Task: estimate the transition-state theory on rev-vdW-DF2//r²SCAN+rVV10 result for tricarbonyl(trimethylenemethane)ruthenium adsorbed on a full inhibitor layer of butylphosphonic acid (bound by BuPO3H2 + OH* → PC4H10O3* + H2O; 3.3 per nm²) on amorphous HfO2 with 6.7 OH per nm² (1.19 nm² cell, gas at 10 Pa) (remark: not checked against measurements; one patch of a glass that a learned potential made; with estimated vibrations).
Answer: log10 of the equilibrium fractional coverage by the intact molecule at 250 °C, ignoring reactions -9.4

Task: estimate the transition-state theory on rev-vdW-DF2//r²SCAN+rVV10 result for RuO4 adsorbed on W(110) (clean surface) (1.13 nm² cell, gas at 10 Pa) (remark: this method missed its lab check on desorption; a lower, reacted state exists).
Answer: log10 of the equilibrium fractional coverage by the intact molecule at 250 °C, ignoring reactions 0.0

Q: What does transition-state theory on HSE06-D3(BJ)//r²SCAN+rVV10 give for hexanethiol adsorbed on amorphous Si3N4 with 4.3 NH2 and 4.3 NH per 100 Å² of surface (1.16 nm² cell, gas at 10 Pa) (remark: not checked against measurements; one patch of a glass that a learned potential made; the slab has a lower form)?
A: The log10 of the equilibrium fractional coverage by the intact molecule at 250 °C, ignoring reactions is -4.7.

Q: What does transition-state theory on r²SCAN+rVV10 give for (benzene)(1,3-cyclohexadiene)ruthenium adsorbed on a full inhibitor layer of bis(dimethylamino)dimethylsilane (bound by SiMe2(NMe2)2 + H* → SiC4H12N* + C2H7N; 2.1 per nm²) on OH-terminated amorphous SiO2 (4.1 OH nm⁻²) (1.45 nm² cell, gas at 10 Pa) (remark: not checked against measurements; one patch of a glass that a learned potential made; the slab has a lower form; with estimated vibrations)?
A: The log10 of the equilibrium fractional coverage by the intact molecule at 250 °C, ignoring reactions is -7.5.

Q: What does transition-state theory on optB88-vdW//r²SCAN+rVV10 give for bis(cyclopentadienyl)ruthenium adsorbed on a full inhibitor layer of acetylacetone (enol) (bound by Hacac → C5H7O2* + ½ H2; 3.4 per nm²), less one molecule per cell, on pristine TiN(100) (1.78 nm² cell, gas at 10 Pa) (remark: not checked against measurements; with estimated vibrations)?
A: The log10 of the equilibrium fractional coverage by the intact molecule at 250 °C, ignoring reactions is -6.6.

Q: What does transition-state theory on optB88-vdW//r²SCAN+rVV10 give for MoO2Cl2 adsorbed on a-MoO3 surface (4.1 OH nm⁻²) representing the native oxide of molybdenum (1.46 nm² cell, gas at 10 Pa) (remark: not checked against measurements; one patch of a glass that a learned potential made)?
A: The log10 of the equilibrium fractional coverage by the intact molecule at 250 °C, ignoring reactions is -5.3.

Task: estimate the transition-state theory on rev-vdW-DF2//r²SCAN+rVV10 result for MoO2Cl2 adsorbed on a full inhibitor layer of benzotriazole (bound by benzotriazole → C6H5N3*; 2.0 per nm²), less one molecule per cell, on Mo(110) (clean surface) (1.54 nm² cell, gas at 10 Pa) (remark: not checked against measurements; with estimated vibrations).
Answer: log10 of the equilibrium fractional coverage by the intact molecule at 400 °C, ignoring reactions 0.0

Q: What does transition-state theory on r²SCAN+rVV10 give for pivalic acid adsorbed on Cu(111) (clean surface) (0.88 nm² cell, gas at 10 Pa)?
A: The log10 of the equilibrium fractional coverage by the intact molecule at 250 °C, ignoring reactions is -5.3.

Task: estimate the transition-state theory on rev-vdW-DF2//r²SCAN+rVV10 result for Mo(CO)6 adsorbed on a full inhibitor layer of methanesulfonic acid (bound by MeSO3H + OH* → CH3SO3* + H2O; 3.6 per nm²), less one molecule per cell, on OH-terminated amorphous Al2O3 (7.2 OH nm⁻²) (1.11 nm² cell, gas at 10 Pa) (remark: not checked against measurements; one patch of a glass that a learned potential made; the slab has a lower form; with estimated vibrations).
Answer: log10 of the equilibrium fractional coverage by the intact molecule at 250 °C, ignoring reactions -8.4

Task: estimate the transition-state theory on optB88-vdW//r²SCAN+rVV10 result for (dimethylamino)trimethylsilane adsorbed on bare NiSi(010), in the setting Pnma, whose b is the shortest axis (1.13 nm² cell, gas at 10 Pa) (remark: not checked against measurements; the slab has a lower form).
Answer: log10 of the equilibrium fractional coverage by the intact molecule at 250 °C, ignoring reactions -2.9

Q: What does transition-state theory on optB88-vdW//r²SCAN+rVV10 give for bis(cyclopentadienyl)ruthenium adsorbed on a full inhibitor layer of acetylacetone (enol) (bound by Hacac → C5H7O2* + ½ H2; 2.5 per nm²) on bare Ru(0001) (1.57 nm² cell, gas at 10 Pa) (remark: not checked against measurements; with estimated vibrations)?
A: The log10 of the equilibrium fractional coverage by the intact molecule at 250 °C, ignoring reactions is -4.1.

Task: estimate the transition-state theory on r²SCAN+rVV10 result for tricarbonyl(trimethylenemethane)ruthenium adsorbed on a full inhibitor layer of aniline (bound by aniline → C6H6N* + ½ H2; 2.0 per nm²), less one molecule per cell, on Co(0001) (clean surface) (1.47 nm² cell, gas at 10 Pa) (remark: not checked against measurements; with estimated vibrations).
Answer: log10 of the equilibrium fractional coverage by the intact molecule at 250 °C, ignoring reactions -7.4

Task: estimate the transition-state theory on HSE06-D3(BJ)//r²SCAN+rVV10 result for MoO2Cl2 adsorbed on a full inhibitor layer of bis(dimethylamino)dimethylsilane (bound by SiMe2(NMe2)2 + H* → SiC4H12N* + C2H7N; 2.0 per nm²) on OH-terminated amorphous TiO2 (4.1 OH nm⁻²) (1.46 nm² cell, gas at 10 Pa) (remark: not checked against measurements; one patch of a glass that a learned potential made; with estimated vibrations).
Answer: log10 of the equilibrium fractional coverage by the intact molecule at 400 °C, ignoring reactions -3.5

Task: estimate the transition-state theory on optB88-vdW//r²SCAN+rVV10 result for aniline adsorbed on Si(100)-2×1 fully covered by H–Si–Si–OH dimers with the same orientation along the row (1.18 nm² cell, gas at 10 Pa) (remark: not checked against measurements).
Answer: log10 of the equilibrium fractional coverage by the intact molecule at 250 °C, ignoring reactions -6.0